We ran DFT (r2SCAN) on YAlWO6 (P312) and found that its total (electronic + ionic) dielectric constant is 22.6.
We ran DFT (r2SCAN) on SrMg2H6 (P4/mmm) (pressure: 8 GPa) and found that its total (electronic + ionic) dielectric constant is 12.2.
We ran DFT (PBEsol) on Bi4O7 (P-1) (-1.5% biaxial strain in the (100) plane) (remark: doubtful) and found that its total (electronic + ionic) dielectric constant is 36.0.
We ran DFT (LDA) on RbBrF2 (P6_3/mmc) and found that its total (electronic + ionic) dielectric constant is 5.0.
We ran DFT (r2SCAN) on ordered Na1.5Li0.5SrO2 (Cm) ((100)-plane biaxial strain: +2%, cell clamped out of plane) and found that its total (electronic + ionic) dielectric constant is 14.6.
When β′-MoO3 is calculated with DFT (r2SCAN), the total (electronic + ionic) dielectric constant is 176.5. Measurements on MoO3 (Pnma) find a static permittivity of 17 (at 1 kHz).
When Li2YO6I (R-3) (pressure: 8 GPa) is calculated with DFT (PBEsol), the total (electronic + ionic) dielectric constant is 12.8.
We ran DFT (r2SCAN) on BaAu2O2 (I4_1/amd) and found that its total (electronic + ionic) dielectric constant is 18.9.
We ran DFT (r2SCAN) on ScAgF4 (P4/mmm) and found that its total (electronic + ionic) dielectric constant is 12.7.
We ran DFT (r2SCAN) on ordered Cs3TeSe0.5S0.5 (P3) and found that its total (electronic + ionic) dielectric constant is 7.3.
We ran DFT (PBEsol) on B3 CaO and found that its total (electronic + ionic) dielectric constant is 7.0. Experimentally, CaO (NaCl type, Fm-3m) has a static permittivity of 12.
When RbAg3Te2 (P-3m1) (+0.8% equibiaxial strain in (0001)) is calculated with DFT (r2SCAN), the total (electronic + ionic) dielectric constant is 7.0.
We ran DFT (r2SCAN) on RbCdYBr5Cl (P1) (-1% uniaxial strain along [001]) and found that its total (electronic + ionic) dielectric constant is 6.7.
We ran DFT (PBEsol) on La4Ti3O12 (R-3) (+1.2% equibiaxial strain in (11-20)) and found that its total (electronic + ionic) dielectric constant is 69.2.
We ran DFT (PBEsol) on chalcopyrite AgAlS2 ([001] axis strained by +2%, remaining dimensions unchanged) and found that its total (electronic + ionic) dielectric constant is 8.4.
We ran DFT (r2SCAN) on LiIBr2 (P6_3/mmc) (remark: doubtful) and found that its total (electronic + ionic) dielectric constant is 14.4.
We ran r²SCAN+D3(BJ)-ATM on MgSc2SiN4 (I-42m) (on the lattice of MgGa2SiN4) and found that its total (electronic + ionic) dielectric constant is 9.6.
When 2H-YCuO2 (P6_3/mmc) is calculated with DFT (PBEsol), the total (electronic + ionic) dielectric constant is 10.9.
We ran DFT (r2SCAN) on SrBeAsH (P3m1) and found that its total (electronic + ionic) dielectric constant is 12.9.
We ran DFT (r2SCAN) on LiNbO3-type ZnTiO3 (-1.6% [1-100] uniaxial strain) and found that its total (electronic + ionic) dielectric constant is 32.2. Experiment gives unstrained ZnTiO3 (R-3) a static permittivity of 19 (microwave dielectric resonator).
We ran DFT (r2SCAN) on Na5HBr3F (Cm) and found that its total (electronic + ionic) dielectric constant is 11.7.
When Ba2LiO2Br (R-3m) (on the lattice of Sr2LiO2Br) is calculated with DFT (PBEsol), the total (electronic + ionic) dielectric constant is 8.8.
When BaMgO2 (P3_121) is calculated with DFT (r2SCAN), the total (electronic + ionic) dielectric constant is 12.2.
We ran DFT (PBEsol) on CsY2TlSe4 (P-6m2) ([0001] axis strained by +1%, remaining dimensions unchanged) and found that its total (electronic + ionic) dielectric constant is 16.0.
We ran DFT (PBEsol) on Ca2PdPtH8 (C2/m) and found that its total (electronic + ionic) dielectric constant is 15.7.
When Fr2Na6Te3Se (Fmm2) is calculated with DFT (PBEsol), the total (electronic + ionic) dielectric constant is 9.2.
When ordered In0.5Ga0.5S0.5Te0.5 (Pm) is calculated with DFT (PBEsol) (remark: doubtful), the total (electronic + ionic) dielectric constant is 21.6.
When PdTl2F6 (Fm-3m) (-1.5% [110] uniaxial strain) is calculated with DFT (PBEsol), the total (electronic + ionic) dielectric constant is 15.6.
We ran DFT (PBEsol) on ordered Mg0.5Cd0.5S0.5Se0.5 (P3m1) (pressure: 1 GPa) (remark: doubtful) and found that its total (electronic + ionic) dielectric constant is 8.3.
When ZnScAlSe3Te (P1) (with the lattice vectors of ZnGaAlSe3Te) is calculated with DFT (r2SCAN), the total (electronic + ionic) dielectric constant is 9.6.
We ran DFT (PBEsol) on FrCs2I3Br6 (C2/m) (with the lattice vectors of FrCs2I3Cl6) and found that its total (electronic + ionic) dielectric constant is 7.5.
When CaMg5Sb4 (P-3m1) is calculated with DFT (PBEsol) (remark: doubtful), the total (electronic + ionic) dielectric constant is 22.1.